{"compound": "Ca2Cs3F7", "space_group": "P4/mmm, tetragonal", "method": "DFT-HSE06", "calculated band gap [eV]": 8.40}
{"compound": "AuFe7B7", "space_group": "Cmcm, orthorhombic", "method": "DFT-r2SCAN", "calculated band gap [eV]": 0.00}
{"compound": "Sb2TeS2", "space_group": "R3m, rhombohedral", "method": "DD-RSH-CAM with spin-orbit coupling", "calculated band gap [eV]": 0.64}
{"compound": "half-Heusler PtHfGe", "space_group": "F-43m, cubic", "method": "DFT-HSE06", "calculated band gap [eV]": 1.50}
{"compound": "TiHgTeO6", "space_group": "R3, rhombohedral", "method": "DFT-HSE06", "calculated band gap [eV]": 3.11}
{"compound": "GaPtMo4N2", "space_group": "P2/m, monoclinic", "method": "DFT-r2SCAN", "calculated band gap [eV]": 0.00}
{"compound": "GaZn3Ni5As", "space_group": "R3m, rhombohedral", "method": "DFT-HSE06", "calculated band gap [eV]": 0.00}
{"compound": "Zn2(CO3)(OH)2", "space_group": "P21/c", "system": "start: r²SCAN", "method": "GW (G₀W₀@r²SCAN)", "calculated band gap [eV]": 6.54}
{"compound": "Gd10Lu3Sc3O24", "space_group": "P-1", "method": "DFT-HSE06", "calculated band gap [eV]": 5.73}
{"compound": "Cs3TiF7", "space_group": "P4/mbm", "method": "r²SCAN+rVV10", "calculated band gap [eV]": 3.59}
{"compound": "Cr15MnBi3Ag4SrO56", "space_group": "P1, triclinic", "method": "DFT-HSE06", "calculated band gap [eV]": 1.76}
{"compound": "AlZnMgLiS4", "space_group": "Pc, monoclinic", "method": "DFT-r2SCAN", "calculated band gap [eV]": 4.10}
{"compound": "NaMg6AlGe3O14HF", "space_group": "P-1, triclinic", "method": "DFT-HSE06", "calculated band gap [eV]": 4.84}
{"compound": "ScTi3Sn7SbO16", "space_group": "P2/m", "method": "DFT-HSE06", "calculated band gap [eV]": 1.90}
{"compound": "Al4Cu3O8", "space_group": "P-1, triclinic", "method": "r²SCAN+U", "calculated band gap [eV]": 1.10}
{"compound": "HfThN2Te", "space_group": "Pmmm, orthorhombic", "method": "DFT-HSE06", "calculated band gap [eV]": 1.28}
{"compound": "Ca2ThMoO12P2", "space_group": "I41/amd, tetragonal", "method": "DFT-HSE06", "calculated band gap [eV]": 5.57}
{"compound": "Zn8Ta7O24(NSO3)", "space_group": "P1", "method": "r²SCANh", "calculated band gap [eV]": 4.63}
{"compound": "Sn4SrAs5", "space_group": "I4/m, tetragonal", "method": "DFT-r2SCAN", "calculated band gap [eV]": 0.00}
{"compound": "4H-gallium(III) antimonide", "expt.": "GaSb (sphalerite, F-43m): band gap = 0.7 eV", "method": "DFT-r2SCAN", "calculated band gap [eV]": 0.42}
{"compound": "AlLiSi2C3", "space_group": "Cmc21, orthorhombic", "method": "DFT-HSE06", "calculated band gap [eV]": 3.19}
{"compound": "Ba3V6O19", "space_group": "P1, triclinic", "method": "G0W0 with spin-orbit coupling", "calculated band gap [eV]": 4.32}
{"compound": "MgO", "space_group": "Fm-3m", "expt.": "band gap = 7.8 eV (magnesia)", "method": "GW (G₀W₀@r²SCAN)", "calculated band gap [eV]": 8.20}
{"compound": "Rb2AgVSe4", "space_group": "Fddd", "method": "DFT-HSE06", "calculated band gap [eV]": 1.97}
{"compound": "iron(III) tellurate", "space_group": "P42/mnm, tetragonal", "method": "DFT-HSE06", "calculated band gap [eV]": 3.30}
{"compound": "Ta3Hf2Ba4CsO16", "space_group": "P4/mmm, tetragonal", "method": "DFT-HSE06", "calculated band gap [eV]": 2.72}
{"compound": "BeMgTe2", "space_group": "P41212, tetragonal", "method": "r²SCAN+rVV10", "calculated band gap [eV]": 2.70}
{"compound": "Hf2ScLi4N5", "space_group": "P21/m, monoclinic", "method": "DFT-HSE06", "calculated band gap [eV]": 2.02}
{"compound": "Sn2SmO3Cl", "space_group": "P4/nmm, tetragonal", "method": "DFT-HSE06", "remark": "4f levels left out", "calculated band gap [eV]": 1.59}
{"compound": "Bi15GdTe16Se16", "space_group": "P1, triclinic", "method": "DFT-HSE06", "calculated band gap [eV]": 0.45}
{"compound": "Ba24In16GaP31", "space_group": "P1", "method": "HSEsol", "calculated band gap [eV]": 0.54}
{"compound": "tetraarsenic trisulfide", "space_group": "P21/m, monoclinic", "method": "DFT-HSE06", "calculated band gap [eV]": 2.85}